| Crystal | Space group | System | Theory | Remark | Electron affinity [eV] |
|---|---|---|---|---|---|
| Cd2SbPS6 | Cm, No. 8 | atomically thin sheet, 1-layer slab | PBE+D3(BJ) | doubtful | 4.64 |
| Sn4S7Se | Pm, No. 6 | atomically thin sheet, layer count 2 | HSE06 | doubtful | 5.14 |
| InGaSe2 | C2/m, No. 12 | atomically thin sheet, layer count 3 | HSE06@PBE | - | 4.09 |
| (11-20)-oriented InAlN2 surface | P3m1, No. 156 | 4.9-Å-thick slab | PBE0@PBE | - | 3.78 |
| (11-20)-oriented GaAlAsSb surface | R3m, No. 160 | 6.3-Å-thick slab | r²SCAN | - | 4.97 |
| (010)-oriented TaTiO4 surface | Cmmm, No. 65 | 3.4-Å-thick slab | vdW-DF-C09 | - | 5.37 |
| Al3Se2S | - | atomically thin sheet | SCAN | - | 3.84 |
| MgSn3O4 | I4mm, No. 107 | atomically thin sheet, 1-layer slab | LDA | doubtful | 2.27 |